Computed values

- LiBrO4·H2O (space group C2/c): r²SCAN shifted to the HSE06 gap refractive index at long wavelengths 1.66, electronic permittivity 2.76, refractive index at 589 nm 1.68, birefringence at long wavelengths 0.021, birefringence at 589 nm 0.020, Abbe number 50
- Ba$_3$TiO$_5$ (space group #140): r²SCAN shifted to the HSE06 gap refractive index at long wavelengths 1.95, electronic permittivity 3.80, refractive index at 589 nm 1.99, birefringence at long wavelengths 0.014, birefringence at 589 nm 0.015, Abbe number 36